| crystal | symmetry | system | method | ionization energy [eV] |
|---|---|---|---|---|
| Al2PAs | R3m | (11-20) surface, 9.9 Å film | PBE+D3 | 5.32 |